Simulation summary

1. tungsten molybdenum sulfide WMoS4, 2D slab, +0.8% uniaxial strain along a shortest lattice vector: HSE06@PBE computed band gap 2.36 eV
2. Si2CO6 (space group C222): LDA computed band gap 5.77 eV
3. orthorhombic tin oxide SnO (space group Pmn21), +0.75% shear strain between [001] and [100]: HSE06@PBE computed band gap 2.00 eV; vs experiment: unstrained SnO (P4/nmm): band gap 0.7 eV (indirect, optical absorption)
4. orthorhombic Mg2H2GeO5 (space group Imm2), on the lattice of Mg2H2SiO5: TPSS computed band gap 4.22 eV
5. GeO, sheet: HSE06 computed band gap 3.18 eV
6. orthorhombic barium lead titanium oxide BaPbTi2O6 (space group Pmm2), +1.6% biaxial strain in the (010) plane: HSE06 computed band gap 3.32 eV
7. rhombohedral Pb2STe (space group R-3m): PBE computed band gap 0.49 eV
8. FeGaO2Cl2, 2D slab, on the lattice of FeAlO2Cl2: PBEsol computed band gap 0.00 eV
9. monoclinic indium gallium yttrium nitride In4GaYN6 (space group Cm): GW (G0W0 from PBE) computed band gap 1.10 eV
10. fluorite ZrO2: HSE06@PBE computed band gap 5.47 eV; vs experiment: band gap 5.8 eV (cubic fluorite, indirect)
11. trigonal Nb4SSe7 (space group P3m1), -1% biaxial strain in the (0001) plane: GFN1-xTB (tight binding) computed band gap 0.00 eV
12. tetragonal Cu-In compound CuIn3 (space group I4/mmm): optB88-vdW computed band gap 0.00 eV
13. K2Te3 (space group Pnma), +2.25% biaxial strain in the (001) plane: HSE06 (remark: doubtful: the k-points may have missed a band edge, or a crossing of bands) computed band gap 1.46 eV
14. tetragonal perovskite PbTiO3: GW (G0W0 from PBE) computed band gap 3.49 eV
15. trigonal Cd6SSe2Te3 (space group P3m1): PBE0 computed band gap 1.72 eV
16. orthorhombic CoNiGeSi (space group Pmc21), +3% uniaxial strain along [100]: r2SCAN computed band gap 0.00 eV
17. Ga3AlP4 (space group Amm2), at 1.5 GPa: GW (G0W0 from PBEsol) computed band gap 2.08 eV
18. HfNbC2 (space group P4/mmm): revTPSS computed band gap 0.00 eV
19. tetragonal barium zirconium titanium oxide Ba3Zr2TiO9 (space group P4/mmm), +0.5% uniaxial strain along [110]: HSE06 computed band gap 3.24 eV
20. rhombohedral GaBAs2 (space group R3m): PBE computed band gap 0.19 eV
21. rhombohedral lithium iron palladium oxide Li3Fe3PdO8 (space group R-3m), +1.6% biaxial strain in the (0001) plane, other dimensions held: PBEsol computed band gap 0.00 eV
22. Y3NbO7 (space group Cmmm): HSE06@PBE computed band gap 4.72 eV
23. rhombohedral thallium bismuth telluride TlBiTe2 (space group R-3m): PBE0@PBE computed band gap 0.96 eV
24. InAlSb2 (space group Cm), +1% biaxial strain in the (100) plane: PBEsol+SOC computed band gap 0.00 eV
25. orthorhombic SrHgPBr (space group Pmm2), +2% uniaxial strain along [010], other dimensions held: HSE06@PBE computed band gap 0.94 eV
26. rhombohedral Co-Mn compound CoMn (space group R-3m), +3.6% shear strain between [11-20] and [0001]: PBE computed band gap 0.00 eV
27. hexagonal Ag-In compound AgIn (space group P-6m2), -2% biaxial strain in the (11-20) plane: PBEsol computed band gap 0.00 eV
28. tetragonal V2Se8I (space group I422), +1.5% uniaxial strain along [110], other dimensions held: RPBE (remark: doubtful: the gap is so narrow that the bands may be crossed or inverted) computed band gap 0.05 eV
29. monoclinic Ti-Ta-W compound TiTa2W3 (space group P2/m), +1.2% biaxial strain in the (100) plane: LAK computed band gap 0.00 eV
30. cubic zinc phosphide Zn3P2 (space group Pn-3m): AM05 computed band gap 0.00 eV; vs experiment: Zn3P2 (P42/nmc): band gap 1.5 eV (300 K, direct)
31. 2H-SiGe: GW (G0W0 from PBE) computed band gap 0.89 eV; vs experiment: Si0.5Ge0.5 (alloy, amorphous): optical gap 1.45 eV (film, hydrogenated a-Si,Ge:H, about 50 at.% Ge, glow discharge, Tauc plot)
32. trigonal Al3As2Sb (space group P3m1), +1.5% biaxial strain in the (10-10) plane, other dimensions held: HSE06 computed band gap 1.29 eV